Simulation summary

zinc-blende hafnium(IV) carbide by HSE06@PBE (remark: doubtful: the step to a band edge, which was taken from another method's bands, may not hold here) -> computed min. direct gap 0.917 eV
MoReS₄ [Pm, no. 6], 2D sheet, 1 layer by rev-vdW-DF2 -> mean density of states in a window of roughly ±0.2 eV centred on E_F 0.519 states/eV per atom
CsNaF2 [R-3m], (11-20) surface, 3.8 Å film by DFT-PBE -> ionization potential (IP) 5.7 eV
CoOsSb₄ [P2/m, no. 10] by PET-OMat-S (machine-learned potential) -> G_Hill 71.48 GPa, polycrystalline Young's modulus (Hill) 176.4 GPa
CuSe (cupric selenide) [F-43m, no. 216] by PET-MAD-S 1.6 (machine-learned potential) -> heat of formation -0.2 eV/atom; vs expt.: CuSe (P63/mmc): formation enthalpy -39.5 kJ/mol (298 K)
chalcopyrite copper indium ditelluride, (110) surface, 6.5 Å film by DFT-PBEsol -> EA 4.6 eV
TlBi [F-43m], (110) surface, 7.4 Å film by DFT-PBE -> ⟨d_NN⟩ 3.017 angstrom, slab thickness between the outermost nuclei 5.484 angstrom, shortest interatomic distance d_min 3.015 angstrom
rock-salt lutetium monobismuthide, (001) surface, 18.4 Å film by DFT-r2SCAN -> ⟨d_NN⟩ 3.070 angstrom, slab thickness between the outermost nuclei 15.86 angstrom, shortest interatomic distance d_min 3.000 angstrom